Simulation summary

- Li₂CuMn₃O₈ (lithium copper manganese oxide) [Cm]: DFT (r2SCAN) (remark: the magnetic order is undecided) total magnetic moment per atom 0.57 μ_B/atom
- Be₅In₂S₈ (beryllium indium sulfide) [P2/m]: DFT (r2SCAN) total magnetic moment per atom 0.00 μ_B/atom